The reaction SiH3(nBu) → C4H11Si* + H* (by C-H scission; SiH3(nBu) = butylsilane) on pristine Cu(111) (0.88 nm² of surface per supercell) was studied in r2SCAN+rVV10, where its C–H separation at the saddle point for the bond that breaks equals 1.82 Å and its lower bound on the imaginary frequency of the transition state equals 760 cm-1.
The reaction pyrrole → C4H4N* + H* (by C-H scission) on pristine Mo(110) (1.12 nm² of surface per supercell) was studied in r2SCAN+rVV10, where its C–H separation at the saddle point for the bond that breaks equals 1.57 Å, its lower bound on the imaginary frequency of the transition state equals 1189 cm-1 and its ZPE correction to ETS (reference: separated reactants) equals -0.22 eV.
Within r2SCAN+rVV10, the reaction Ru(cymene)(chd) → C16H21Ru* + H* (by C-H scission; Ru(cymene)(chd) = (1,3-cyclohexadiene)(p-cymene)ruthenium) on pristine Ru(0001) (1.01 nm² of surface per supercell) (remark: crowded by its periodic images) is found to have a C–H separation at the saddle point for the bond that breaks of 1.29 Å and a lower bound on the imaginary frequency of the transition state of 56 cm-1.